We ran ωB97M-V/SMD//B3LYP-D4 on acid-promoted hydrolysis of the Hf–N linkage in HfF3-NH2, a molecular model of surface-oxidised hafnium nitride, by H3O⁺ in the aqueous phase (3 extra explicit H2O, [etchant] = 1 M, hydrolysis pathway) (remark: this method missed its lab check; includes the metal's uptake of water; the metal may hold too few waters) and found that its free energy of the pre-reaction complex with respect to the isolated reactants at 25 °C is -168.7 kJ/mol, its relative free energy of the transition state with respect to the separated reactants, Hf-N scission and H transfer at 25 °C is -125.5 kJ/mol and its Gibbs free energy of the product complex relative to the separated reactants at 25 °C is -182.8 kJ/mol.
When the NH3-assisted hydrolysis of the Si–Si bond in the silicon cluster model Si(SiH3)3-SiH3 in aqueous solution (1 M etchant, 3 more waters treated explicitly, associative channel) is calculated with r2SCAN-D4/SMD//B3LYP-D4 (remark: this method missed its lab check), the free energy of the pre-reaction complex with respect to the isolated reactants at 25 °C is 30.9 kJ/mol, the Gibbs free energy difference ΔG at 25 °C of transition state 1 (Si-O formation accompanied by H transfer) with respect to the sum of the isolated reactants is 82.5 kJ/mol, the free energy of intermediate 1 (adduct) at 25 °C with respect to the separated reactants is 74.5 kJ/mol, the Gibbs free energy ΔG at 25 °C of the second transition state, in which the Si–Si bond breaks, referenced to infinitely separated reactants is 107.6 kJ/mol, the Gibbs free energy of the second intermediate (bond cleaved, new group on the central atom) relative to the separated reactants at 25 °C is 90.0 kJ/mol and the Gibbs free energy of the product complex relative to the separated reactants at 25 °C is -16.6 kJ/mol.
When H3O⁺-assisted acid hydrolysis of the Ge-Ge σ bond in GeH(OH)2-GeH3 in water (cluster model of germanium) (3 additional explicit water molecules, 1 M etchant, direct pathway without adduct formation) is calculated with ωB97M-V/SMD//B3LYP-D4 (remark: this method missed its lab check; probably too high, as the hydronium must stay beside the bond), the free energy of the pre-reaction complex with respect to the isolated reactants at 25 °C is 26.2 kJ/mol, the first-step activation free energy measured from the separated reactants (Ge–O formation with Ge–Ge scission and H transfer, 25 °C) is 193.4 kJ/mol, the Gibbs free energy of the intermediate (bond cleaved, new group on the central atom) relative to the separated reactants at 25 °C is 176.8 kJ/mol and the Gibbs free energy of the product complex relative to the separated reactants at 25 °C is 24.2 kJ/mol.
We ran r2SCAN-D4/SMD//B3LYP-D4 on the reaction of H2O2 with Zr(OH)2F–OZr(OH)3 (model compound for ZrO2) in water that cleaves the Zr–O linkage but not the reagent's O–O bond (3 added explicit waters, c(etchant) = 1 mol/L, via initial addition of the new group to the metal) (remark: this method missed its lab check; includes the metal's uptake of water; the metal may hold too few waters; forms with a further bridge, which can be much lower, were left out) and found that its free energy of the pre-reaction complex with respect to the isolated reactants at 25 °C is -71.1 kJ/mol, its Gibbs free energy of the first transition state (Zr-O bond formation) relative to the separated reactants at 25 °C is -59.0 kJ/mol, its ΔG of the first intermediate (bond unbroken, new non-aqua ligand on the metal) vs. separated reactants at 25 °C is -85.0 kJ/mol, its ΔG of TS2 vs. separated reactants (H transfer, 25 °C) is -76.3 kJ/mol and its ΔG of INT3 vs. separated reactants (bond intact, new ligand other than H2O on the metal, 25 °C) is -104.9 kJ/mol.
When the aqueous oxidation of the Si-Si bond of SiH(OSiH3)2-SiH3 (a cluster model of silicon's native oxide) by H2O2 with F⁻ (extra explicit H2O: 3, etchant: 1 M and preassociated, oxidation: multistep) is calculated with LC-ωPBE-D3(BJ)/SMD//B3LYP-D4 (remark: this method missed its lab check), the free energy of the pre-reaction complex with respect to the isolated reactants at 25 °C is 32.1 kJ/mol, the Gibbs free energy difference ΔG at 25 °C of transition state 1 (Si-O formation accompanied by H transfer) with respect to the sum of the isolated reactants is 48.2 kJ/mol, the ΔG of the adduct intermediate with respect to the separate reactants at 25 °C is 40.9 kJ/mol, the ΔG(TS2) vs. separated reactants (Si–O forming, Si–Si and O–O breaking, 25 °C) is 98.5 kJ/mol and the Gibbs free energy of the product complex relative to the separated reactants at 25 °C is -502.6 kJ/mol.
When the two-HF pathway for Ti–O cleavage in the Ti(OH)3-OTi(OH)3 model of TiO2 in aqueous solution (3 additional explicit water molecules, 1 M preassociated etchant, incoming ligand binds to the metal first) is calculated with PBE0-D3(BJ)/SMD//B3LYP-D4 (remark: this method missed its lab check; includes the metal's uptake of water; the metal may hold too few waters; forms with a further bridge, which can be much lower, were left out), the free energy of the pre-reaction complex with respect to the isolated reactants at 25 °C is -0.2 kJ/mol, the Gibbs free energy of the first transition state (Ti-F bond formation) relative to the separated reactants at 25 °C is 9.7 kJ/mol, the ΔG of the first intermediate (bond unbroken, new non-aqua ligand on the metal) vs. separated reactants at 25 °C is -27.8 kJ/mol, the Gibbs energy at 25 °C of the second transition state, where the titanium–fluorine bond forms, referenced to infinitely separated reactants is -5.9 kJ/mol, the second-intermediate free energy referenced to the free reactants (bond not yet broken, entering group other than water bonded to the metal, 25 °C) is -59.6 kJ/mol and the relative Gibbs energy of TS3 (Ti-O scission, 25 °C, separated reactants = 0) is -12.9 kJ/mol.
When Ge-O bond rupture in the SiGe-oxide model cluster Ge(OH)3-OSiH3 by the F⁻ anion in aqueous media (no added explicit waters, c(etchant) = 1 mol dm⁻³, via an associative pathway) is calculated with DLPNO-CCSD(T)/CBS//B3LYP-D4 plus ωB97M-V/SMD solvation (remark: this method missed its lab check; with so few waters the separated reactants lie too high, so the etchant seems too reactive), the free energy of the pre-reaction complex with respect to the isolated reactants at 25 °C is -39.2 kJ/mol, the Gibbs free energy of the first transition state (Ge-F bond formation) relative to the separated reactants at 25 °C is -28.8 kJ/mol, the ΔG of the adduct intermediate with respect to the separate reactants at 25 °C is -69.8 kJ/mol, the Gibbs free energy of TS2 (Ge–O bond cleavage) relative to the separated reactants at 25 °C is -6.4 kJ/mol and the Gibbs free energy of the product complex relative to the separated reactants at 25 °C is -27.6 kJ/mol.
When H3O⁺-mediated Ti–O bond hydrolysis in Ti(OH)3–OTi(OH)3 (TiO2 cluster model) in aqueous solution (4 extra explicit H2O, [etchant] = 1 M, hydrolysis pathway) is calculated with LC-ωPBE-D3(BJ)/SMD//B3LYP-D4 (remark: this method missed its lab check; includes the metal's uptake of water; the metal may hold too few waters; forms with a further bridge, which can be much lower, were left out), the free energy of the pre-reaction complex with respect to the isolated reactants at 25 °C is -23.9 kJ/mol, the activation free energy ΔG‡ for breaking the Ti-O bond at 25 °C (referenced to infinitely separated reactants) is 21.9 kJ/mol and the Gibbs free energy of the product complex relative to the separated reactants at 25 °C is 4.1 kJ/mol.
We ran LC-ωPBE-D3(BJ)/SMD//B3LYP-D4 on the aqueous-phase reaction of Ge(OH)3-OH with HF and H3O⁺ that breaks the Ge–O bond (with 3 extra water molecules treated explicitly, 1 mol L⁻¹ preassembled etchant, via an associative pathway) (remark: this method missed its lab check) and found that its free energy of the pre-reaction complex with respect to the isolated reactants at 25 °C is 23.2 kJ/mol, its ΔG_TS1 vs. isolated reactants (Ge–F bond making plus 2 H transfers, T = 25 °C) is 39.1 kJ/mol, its ΔG of the adduct intermediate with respect to the separate reactants at 25 °C is 5.3 kJ/mol, its Gibbs free energy of TS2 (Ge–O bond cleavage) relative to the separated reactants at 25 °C is 24.6 kJ/mol and its Gibbs free energy of the product complex relative to the separated reactants at 25 °C is 11.8 kJ/mol.
We ran r2SCAN-D4/SMD//B3LYP-D4 on the aqueous oxidation of the Ge-H bond of GeH2(SiH3)-H (a cluster model of SiGe) by H2O2 with NH3 (3 further explicit waters, etchant at 1 mol/L, its parts already together, one-step oxidation) (remark: this method missed its lab check) and found that its free energy of the pre-reaction complex with respect to the isolated reactants at 25 °C is 27.8 kJ/mol, its TS free energy vs. isolated reactants (Ge-O and H-O made, Ge-H and O-O broken, with H transfer) at 25 °C is 96.7 kJ/mol and its Gibbs free energy of the product complex relative to the separated reactants at 25 °C is -327.8 kJ/mol.
We ran PBE0-D3(BJ)/SMD//B3LYP-D4 on the aqueous cleavage of the Si-O bond of Si(OH)2F-OSi(OH)3 (a cluster model of SiO2) by H3PO4 (2 further explicit waters, etchant at 1 mol/L, associative path) (remark: this method missed its lab check) and found that its free energy of the pre-reaction complex with respect to the isolated reactants at 25 °C is -11.3 kJ/mol, its Gibbs free energy of the first transition state (Si-O bond formation) relative to the separated reactants at 25 °C is 28.9 kJ/mol, its ΔG of the adduct intermediate with respect to the separate reactants at 25 °C is 20.2 kJ/mol, its Gibbs energy of the Si–O cleavage/H-transfer transition state TS2 at 25 °C relative to the reactants at infinite separation is 45.0 kJ/mol and its Gibbs free energy of the product complex relative to the separated reactants at 25 °C is 11.5 kJ/mol.
When aqueous-phase scission of the silicon–germanium bond in SiH(OH)2-GeH3 (a molecular model for SiGe) by the NH2O⁻ ion (1 M etchant, 3 more waters treated explicitly, associative channel) is calculated with PBE0-D3(BJ)/SMD//B3LYP-D4 (remark: this method missed its lab check), the free energy of the pre-reaction complex with respect to the isolated reactants at 25 °C is -30.6 kJ/mol, the Gibbs free energy of the first transition state (Si-O bond formation) relative to the separated reactants at 25 °C is 15.3 kJ/mol, the free energy of intermediate 1 (adduct) at 25 °C with respect to the separated reactants is -5.7 kJ/mol, the Gibbs free energy of TS2 (Si–Ge bond cleavage) relative to the separated reactants at 25 °C is -1.7 kJ/mol, the Gibbs free energy of the second intermediate (bond cleaved, new group on the central atom) relative to the separated reactants at 25 °C is -39.2 kJ/mol and the ΔG(TS3, H transfer) vs. separated reactants at 25 °C is -29.3 kJ/mol.
We ran r2SCAN-D4/SMD//B3LYP-D4 on the aqueous oxidation of the Si-H bond of Si(GeH3)3-H (a cluster model of SiGe) by H2O2 with NH3 (3 further explicit waters, etchant at 1 mol/L, its parts already together, multistep oxidation) (remark: this method missed its lab check) and found that its free energy of the pre-reaction complex with respect to the isolated reactants at 25 °C is 27.6 kJ/mol, its Gibbs free energy of the first transition state (Si-O bond formation) relative to the separated reactants at 25 °C is 61.2 kJ/mol, its ΔG of the adduct intermediate with respect to the separate reactants at 25 °C is 45.8 kJ/mol, its Gibbs energy at 25 °C of the second activated complex (formation of H–O, scission of Si–H and O–O, transfer of hydrogen) taking the separated reactants as zero is 68.1 kJ/mol and its Gibbs free energy of the product complex relative to the separated reactants at 25 °C is -386.0 kJ/mol.
We ran LC-ωPBE-D3(BJ)/SMD//B3LYP-D4 on the oxidation of the Al–N bond in the AlN cluster model Al(OH)2(H2O)-NH2 by Br2 in aqueous solution (1 M etchant, +3 explicit H2O, multi-step oxidation) (remark: this method missed its lab check; includes the metal's uptake of water; the metal may hold too few waters) and found that its free energy of the pre-reaction complex with respect to the isolated reactants at 25 °C is 24.2 kJ/mol, its Gibbs free energy of the first transition state (N-Br bond formation) relative to the separated reactants at 25 °C is 99.1 kJ/mol, its free energy of the first intermediate with respect to the isolated reactants, bond intact and no new non-aqua group on the metal, 25 °C is 38.5 kJ/mol, its Gibbs energy of the second intermediate relative to the separated reactants, with the bond intact and no new group other than water on the metal after the oxidant has split, 25 °C is 11.6 kJ/mol and its Gibbs free energy of the product complex relative to the separated reactants at 25 °C is 7.2 kJ/mol.
When H3O⁺-mediated Si–O bond hydrolysis in Si(OSiH3)(OH)2–OSiH3 (SiO2 cluster model) in aqueous solution (1 M etchant, 6 more waters treated explicitly, associative channel) is calculated with ωB97M-V/C-PCM//B3LYP-D4 (remark: this method missed its lab check; probably too high, as the hydronium must stay beside the bond), the free energy of the pre-reaction complex with respect to the isolated reactants at 25 °C is 24.1 kJ/mol, the free energy of intermediate 1 (adduct) at 25 °C with respect to the separated reactants is 84.9 kJ/mol, the ΔG of TS2 vs. separated reactants (H transfer, 25 °C) is 88.7 kJ/mol, the G(INT2, adduct) − G(separated reactants) at 25 °C is 81.6 kJ/mol and the Gibbs free energy of the product complex relative to the separated reactants at 25 °C is 46.6 kJ/mol.
When the NH3-facilitated splitting of the Si–N linkage of Si(NH2)2F-N(SiH3)2 (a molecular model of silicon nitride) by water in aqueous media (1 M etchant, 3 more waters treated explicitly, associative channel) is calculated with LC-ωPBE-D3(BJ)/SMD//B3LYP-D4 (remark: this method missed its lab check), the free energy of the pre-reaction complex with respect to the isolated reactants at 25 °C is 29.6 kJ/mol, the Gibbs free energy of the first transition state (Si-O bond formation) relative to the separated reactants at 25 °C is 48.7 kJ/mol, the free energy of intermediate 1 (adduct) at 25 °C with respect to the separated reactants is 36.5 kJ/mol, the G(INT2, adduct) − G(separated reactants) at 25 °C is 26.1 kJ/mol, the G_rel of the 3rd intermediate (adduct, T = 25 °C, zero at isolated reactants) is -13.5 kJ/mol and the free energy ΔG of the fourth reaction intermediate referenced to infinitely separated reactants (adduct, 25 °C) is 31.6 kJ/mol.
When the aqueous cleavage of the Si-O bond of SiH(CH3)2-OSiH3 (a cluster model of a silylated oxide or low-k film) by acid hydrolysis with H3O⁺ (3 further explicit waters, etchant at 1 mol/L, associative path) is calculated with ωB97M-V/SMD//B3LYP-D4 (remark: this method missed its lab check; probably too high, as the hydronium must stay beside the bond), the free energy of the pre-reaction complex with respect to the isolated reactants at 25 °C is 42.5 kJ/mol, the ΔG of the adduct intermediate with respect to the separate reactants at 25 °C is 84.1 kJ/mol and the Gibbs free energy of the product complex relative to the separated reactants at 25 °C is 52.5 kJ/mol.
When the aqueous cleavage of the Sn-N bond of SnF3-NHSn(OH)3 (a cluster model of the oxidised surface of a nitride of Sn) by HCl (3 further explicit waters, etchant at 1 mol/L, its parts already together, a path on which the metal first binds the new group) is calculated with PBE0-D3(BJ)/SMD//B3LYP-D4 (remark: this method missed its lab check; includes the metal's uptake of water; the metal may hold too few waters; forms with a further bridge, which can be much lower, were left out), the free energy of the pre-reaction complex with respect to the isolated reactants at 25 °C is -147.3 kJ/mol, the Gibbs free energy of the first transition state (Sn-Cl bond formation) relative to the separated reactants at 25 °C is -109.2 kJ/mol, the G_rel of the intermediate after coordination of a new non-water ligand to the metal and before bond cleavage (25 °C, reference: separated reactants) is -193.7 kJ/mol and the Gibbs free energy of the product complex relative to the separated reactants at 25 °C is -199.2 kJ/mol.
We ran LC-ωPBE-D3(BJ)/SMD//B3LYP-D4 on the NH3-facilitated splitting of the Si–N linkage of Si(NH2)(OH)2-NH2 (a molecular model of silicon nitride) by water in aqueous media (1 M etchant, 3 more waters treated explicitly, associative channel) (remark: this method missed its lab check) and found that its free energy of the pre-reaction complex with respect to the isolated reactants at 25 °C is 20.1 kJ/mol, its Gibbs free energy difference ΔG at 25 °C of transition state 1 (Si-O formation accompanied by H transfer) with respect to the sum of the isolated reactants is 50.9 kJ/mol, its free energy of intermediate 1 (adduct) at 25 °C with respect to the separated reactants is 15.7 kJ/mol, its G(INT2, adduct) − G(separated reactants) at 25 °C is -1.1 kJ/mol, its relative Gibbs energy of TS3 (Si-N scission, 25 °C, separated reactants = 0) is 12.6 kJ/mol and its Gibbs free energy of the product complex relative to the separated reactants at 25 °C is -36.4 kJ/mol.
When aqueous-phase scission of the germanium–silicon bond in Ge(SiH3)3-SiH3 (a molecular model for SiGe) by the NH2O⁻ ion (3 additional explicit water molecules, 1 M etchant, direct pathway without adduct formation) is calculated with ωB97M-V/C-PCM//B3LYP-D4 (remark: this method missed its lab check), the free energy of the pre-reaction complex with respect to the isolated reactants at 25 °C is 30.8 kJ/mol, the Gibbs free energy of the intermediate (bond cleaved, new group on the central atom) relative to the separated reactants at 25 °C is 113.1 kJ/mol, the G_rel of the second TS (H transfer and Ge–O bond formation, 25 °C, zero at the isolated reactants) is 132.5 kJ/mol and the Gibbs free energy of the product complex relative to the separated reactants at 25 °C is 51.8 kJ/mol.
When the aqueous oxidation of the Si-Si bond of Si(OH)F-Si on an edge of a ten-atom cage cut from silicon and capped with H, as on a (100) face (a cluster model of silicon) by H2O2 with HF (3 further explicit waters, etchant at 1 mol/L, its parts already together, multistep oxidation) is calculated with PBE0-D3(BJ)/SMD//B3LYP-D4 (remark: this method missed its lab check), the free energy of the pre-reaction complex with respect to the isolated reactants at 25 °C is 19.1 kJ/mol, the Gibbs free energy difference ΔG at 25 °C of transition state 1 (Si-O formation accompanied by H transfer) with respect to the sum of the isolated reactants is 54.7 kJ/mol, the ΔG of the adduct intermediate with respect to the separate reactants at 25 °C is 45.8 kJ/mol, the ΔG(TS2) vs. separated reactants (Si–O formation, Si–Si and O–O scission, H transfer, 25 °C) is 52.2 kJ/mol and the Gibbs free energy of the product complex relative to the separated reactants at 25 °C is -486.9 kJ/mol.
We ran PBE0-D3(BJ)/SMD//B3LYP-D4 on the wet-etch reaction in which aqueous NH2O⁻ breaks the Si-Si bond of silicon modeled as a SiF3-SiH3 cluster (1 M etchant, 3 more waters treated explicitly, associative channel) (remark: this method missed its lab check) and found that its free energy of the pre-reaction complex with respect to the isolated reactants at 25 °C is 40.9 kJ/mol, its free energy of intermediate 1 (adduct) at 25 °C with respect to the separated reactants is -37.0 kJ/mol, its G_rel of the second TS (H transfer and Si–O bond formation, 25 °C, zero at the isolated reactants) is -13.1 kJ/mol, its G(INT2, adduct) − G(separated reactants) at 25 °C is -56.3 kJ/mol, its relative Gibbs energy of TS3 (Si-N scission, 25 °C, separated reactants = 0) is -35.7 kJ/mol and its G_rel of the 3rd intermediate (adduct, T = 25 °C, zero at isolated reactants) is -74.4 kJ/mol.
We ran r2SCAN-D4/SMD//B3LYP-D4 on the cleavage of the Ge-H bond of GeH2(GeH3)-H (a cluster model of germanium) by HF2⁻ with NH4⁺ in aqueous solution (direct mechanism with no adduct intermediate, 3 additional explicit waters, preformed etchant complex at 1 mol/L) (remark: this method missed its lab check) and found that its free energy of the pre-reaction complex with respect to the isolated reactants at 25 °C is 22.3 kJ/mol, its ΔG(separated reactants → TS) at 25 °C for Ge–H rupture accompanied by Ge–F formation and H transfer is 114.5 kJ/mol and its Gibbs free energy of the product complex relative to the separated reactants at 25 °C is 18.1 kJ/mol.
When HF2⁻-induced Ge–O bond breaking in the oxidized-SiGe model compound Ge(OH)3-OSiH3 in water (no added explicit waters, c(etchant) = 1 mol dm⁻³, via an associative pathway) is calculated with DLPNO-CCSD(T)/CBS//B3LYP-D4 plus ωB97M-V/SMD solvation (remark: this method missed its lab check; with so few waters the separated reactants lie too high, so the etchant seems too reactive), the free energy of the pre-reaction complex with respect to the isolated reactants at 25 °C is -3.3 kJ/mol, the Gibbs free energy of the first transition state (Ge-F bond formation) relative to the separated reactants at 25 °C is 7.3 kJ/mol, the ΔG of the adduct intermediate with respect to the separate reactants at 25 °C is 2.2 kJ/mol, the Gibbs energy of the Ge–O cleavage/H-transfer transition state TS2 at 25 °C relative to the reactants at infinite separation is 28.3 kJ/mol and the Gibbs free energy of the product complex relative to the separated reactants at 25 °C is -19.1 kJ/mol.
When the aqueous cleavage of the Zn-O bond of Zn(OH)(H2O)2-OZn(OH)(H2O)2 (a cluster model of an oxide of In, Ga, Zn or Sn, such as IGZO or ITO) by H2SO4 (3 further explicit waters, etchant at 1 mol/L, its parts already together, a path on which the metal first binds the new group) is calculated with ωB97M-V/C-PCM//B3LYP-D4 (remark: this method missed its lab check; includes the metal's uptake of water; the metal may hold too few waters; forms with a further bridge, which can be much lower, were left out), the free energy of the pre-reaction complex with respect to the isolated reactants at 25 °C is -136.3 kJ/mol, the Gibbs free energy of the first transition state (Zn-O bond formation) relative to the separated reactants at 25 °C is -132.6 kJ/mol, the Gibbs free energy of TS2 (Zn–O bond cleavage) relative to the separated reactants at 25 °C is -115.7 kJ/mol and the Gibbs free energy of the product complex relative to the separated reactants at 25 °C is -124.3 kJ/mol.
We ran r2SCAN-D4/SMD//B3LYP-D4 on the aqueous cleavage of the Si-H bond of SiH-H on an edge of a ten-atom cage cut from silicon and capped with H, as on a (100) face (a cluster model of silicon) by water (helped by H3PO4) (3 additional explicit water molecules, 1 M etchant, direct pathway without adduct formation) (remark: this method missed its lab check) and found that its free energy of the pre-reaction complex with respect to the isolated reactants at 25 °C is 25.8 kJ/mol, its activation free energy ΔG‡ for Si–H scission with Si–O bond formation and 4 H transfers at 25 °C (referenced to infinitely separated reactants) is 127.2 kJ/mol and its Gibbs free energy of the product complex relative to the separated reactants at 25 °C is -18.5 kJ/mol.
We ran r2SCAN-D4/SMD//B3LYP-D4 on the cleavage of the Si–Ge bond by aqueous F⁻ in the Si(GeH3)(OH)2-GeH3 cluster model of SiGe (1 M etchant, 6 more waters treated explicitly, associative channel) (remark: this method missed its lab check) and found that its free energy of the pre-reaction complex with respect to the isolated reactants at 25 °C is -3.2 kJ/mol, its Gibbs free energy of the first transition state (Si-F bond formation) relative to the separated reactants at 25 °C is 26.5 kJ/mol, its free energy of intermediate 1 (adduct) at 25 °C with respect to the separated reactants is 11.1 kJ/mol, its Gibbs free energy of TS2 (Si–Ge bond cleavage) relative to the separated reactants at 25 °C is 22.2 kJ/mol, its Gibbs free energy of the second intermediate (bond cleaved, new group on the central atom) relative to the separated reactants at 25 °C is -2.4 kJ/mol and its ΔG(TS3, H transfer) vs. separated reactants at 25 °C is -6.7 kJ/mol.
We ran LC-ωPBE-D3(BJ)/SMD//B3LYP-D4 on H3O⁺-mediated Ge–Se bond hydrolysis in GeH2(OH)–SeGeH3 (GeSe cluster model) in aqueous solution (1 M etchant, 3 more waters treated explicitly, associative channel) (remark: this method missed its lab check; probably too high, as the hydronium must stay beside the bond) and found that its free energy of the pre-reaction complex with respect to the isolated reactants at 25 °C is 25.8 kJ/mol, its ΔG‡(TS1) vs. separated reactants, 4 H transfers, 25 °C is 100.3 kJ/mol, its Gibbs free energy of the first intermediate (bond intact) relative to the separated reactants at 25 °C is 94.2 kJ/mol, its G(INT2, adduct) − G(separated reactants) at 25 °C is 77.7 kJ/mol and its Gibbs free energy of the product complex relative to the separated reactants at 25 °C is 53.6 kJ/mol.
We ran PBE0-D3(BJ)/SMD//B3LYP-D4 on the acid-assisted hydrolytic rupture of the Si–Br bond in Si(SiH3)3–Br (a cluster mimicking halogen-etched silicon) by the H3O⁺ ion in aqueous media (1 M etchant, 4 more waters treated explicitly, associative channel) (remark: this method missed its lab check; probably too high, as the hydronium must stay beside the bond) and found that its free energy of the pre-reaction complex with respect to the isolated reactants at 25 °C is 33.2 kJ/mol, its ΔG of the adduct intermediate with respect to the separate reactants at 25 °C is 41.3 kJ/mol and its Gibbs free energy of the product complex relative to the separated reactants at 25 °C is 42.8 kJ/mol.
We ran ωB97M-V/SMD//B3LYP-D4 on the aqueous cleavage of the Si-N bond of Si(NH2)2-NH in the ring Si(NH2)2NH(SiH2NH)3 (a cluster model of silicon nitride) by OH⁻ (3 further explicit waters, etchant at 1 mol/L, associative path) (remark: this method missed its lab check) and found that its free energy of the pre-reaction complex with respect to the isolated reactants at 25 °C is 28.7 kJ/mol, its Gibbs free energy of the first transition state (Si-O bond formation) relative to the separated reactants at 25 °C is 61.9 kJ/mol, its ΔG of the adduct intermediate with respect to the separate reactants at 25 °C is 27.1 kJ/mol, its Gibbs energy of the Si–N cleavage/H-transfer transition state TS2 at 25 °C relative to the reactants at infinite separation is 73.7 kJ/mol and its Gibbs free energy of the product complex relative to the separated reactants at 25 °C is -22.0 kJ/mol.
We ran PBE0-D3(BJ)/SMD//B3LYP-D4 on aqueous F⁻ cleavage of the B-N bond of the B(NH2)2-NHB(NH2)2 cluster, a model of boron nitride (1 M etchant, 3 more waters treated explicitly, associative channel) (remark: this method missed its lab check) and found that its free energy of the pre-reaction complex with respect to the isolated reactants at 25 °C is 29.9 kJ/mol, its Gibbs free energy of the first transition state (B-F bond formation) relative to the separated reactants at 25 °C is 100.5 kJ/mol, its free energy of intermediate 1 (adduct) at 25 °C with respect to the separated reactants is 78.3 kJ/mol, its ΔG of TS2 vs. separated reactants (H transfer, 25 °C) is 95.6 kJ/mol, its G(INT2, adduct) − G(separated reactants) at 25 °C is 97.9 kJ/mol and its relative Gibbs energy of TS3 (B-N scission, 25 °C, separated reactants = 0) is 118.4 kJ/mol.
We ran ωB97M-V/C-PCM//B3LYP-D4 on the aqueous oxidation of the Zn-Se bond of Zn(OH)(H2O)2-SeH (a cluster model of ZnSe) by Br2 (3 further explicit waters, etchant at 1 mol/L, multistep oxidation) (remark: this method missed its lab check; includes the metal's uptake of water; the metal may hold too few waters) and found that its free energy of the pre-reaction complex with respect to the isolated reactants at 25 °C is -7.4 kJ/mol, its Gibbs free energy of the first transition state (Se-Br bond formation) relative to the separated reactants at 25 °C is -4.3 kJ/mol, its G_INT − ΣG(isolated reactants) at 25 °C for the intact-bond intermediate with nothing new on the metal apart from water is -54.9 kJ/mol and its Gibbs free energy of the product complex relative to the separated reactants at 25 °C is -130.7 kJ/mol.